Simulation summary

compound & symmetry & system & theory & result \\
\hline
1T-TiSe2 & P-3m1 & +1.2% uniaxial strain along [11-20] & vdW-DF3-opt2 & near-Fermi-level density of states (DOS, window half-width ≈ 0.2 eV) 0.312 states/eV per atom; mean magnitude of the group velocity on the Fermi surface 3.508 10⁵ m/s; strain energy 0.991 meV per atom; σ (uniaxial, tension positive) 1.289 GPa \\
antiperovskite Ni$_3$ZnC & - & - & DFT-HSE06 & near-Fermi-level density of states (DOS, window half-width ≈ 0.2 eV) 0.590 states/eV per atom \\
B2 RuAl & Pm$\bar{3}$m, no. 221 & - & r2SCAN+rVV10 & near-Fermi-level density of states (DOS, window half-width ≈ 0.2 eV) 0.742 states/eV per atom; mean magnitude of the group velocity on the Fermi surface 5.912 10⁵ m/s; intraband plasma frequency ω$_p$ (isotropic average) 8.081 eV; ρ$_{0λ}$ averaged over transport directions 5.520 10⁻¹⁶ Ω m² \\
Co2NiGe2 & R3m & -1.6% uniaxial strain along [11-20] & AM05 & near-Fermi-level density of states (DOS, window half-width ≈ 0.2 eV) 0.505 states/eV per atom \\